First-principles data

- AuSn5Ge (P3m1): DFT (r2SCAN) energy of formation 0.00 eV per atom
- monoclinic Mn3Br8 (C2/c): r2SCAN+U+rVV10 energy of formation -0.97 eV per atom
- trigonal Cu2ZnGe2 (P-3m1): DFT (r2SCAN) energy of formation 0.15 eV per atom
- Li10MnVO7 (P3m1): r2SCAN+U energy of formation -2.03 eV per atom
- L12 MnNi3: DFT (r2SCAN) energy of formation -0.20 eV per atom
- NdCrO3 (Pnma): r2SCAN+U energy of formation -3.16 eV per atom
- orthorhombic ScWGe2 (Pnnm): DFT (r2SCAN) energy of formation -0.41 eV per atom
- ZrTa5C2 (P4mm): DFT (r2SCAN) energy of formation -0.42 eV per atom
- BaC2 (I-4m2): DFT (r2SCAN) energy of formation 0.13 eV per atom [experimental value: BaC2 (I4/mmm): formation enthalpy = -18 kcal/mol, or -0.26 eV/atom (298 K)]
- A15 Nb3Cr: DFT (r2SCAN) energy of formation 0.10 eV per atom
- trigonal Ca2TiF6 (P-31m): r2SCAN+U energy of formation -3.82 eV per atom
- orthorhombic MoNi3As3 (Pbam): r2SCAN+rVV10 energy of formation -0.29 eV per atom